{"formula": "ZrSi2C3", "sg": "Pmm2", "xc": "HSE", "formation enthalpy [eV atom⁻¹]": -0.05}